Compound; Symmetry; System; Theory; Remark; Result
MgCd2Zn3O6; R3; -; SevenNet-l3i5 (machine-learned potential); -; volume 13.8 Å^3/atom
Ga3As2Sb; Cm; V_Ga^0 defect (site 1 of 6), 36-atom cell, chemical potentials of the pure elements; SevenNet-l3i5 (machine-learned potential); -; formation energy 1.86 eV
MnZnTe2; R3m; (11-20) surface plane, thickness t = 8.7 Å; PBEsol; not the ground state; total magnetic moment per atom 1.25 μ_B/atom
HgZnS2; R3m; Sb_Zn defect, substituted fraction x = 1/7; PBEsol+D3(BJ); doubtful: it includes the strain energy of another functional's geometry; substitution energy 2.57 eV
BiSb3SeTe5; Cm; -; PBE; -; "a-axis length 21.49 angstrom; unit-cell parameter b 4.314 angstrom; lattice parameter c 7.475 angstrom; volumetric mass density 6.232 g/cm^3; ⟨dNN⟩ 2.974 angstrom; conventional unit cell angle β 96.91 °"
double perovskite Ba2ScNbO6; -; Ti_Nb defect, 25% Ti doping; LDA; doubtful: the k-mesh, or the interpolation on it, may be too coarse; "total spin moment per cell 0.011 μ_B; largest atomic spin magnetic moment 0.001 μ_B"
Si4C3Ge; P-43m; P_Si defect, substituted fraction x = 1/32; r2SCAN; -; "a-axis length 4.657 angstrom; mean distance between the dopant and its 4 nearest neighbours 1.969 angstrom; relative change in mean atomic volume -0.263 %"
HfZr; P-3m1; -; PBEsol; -; "density of states within about 0.4 eV of the Fermi energy 0.967 states/eV per atom; enthalpy of mixing ΔH_mix with respect to pure P6/mmm zirconium and P6/mmm hafnium -1.594 meV per atom"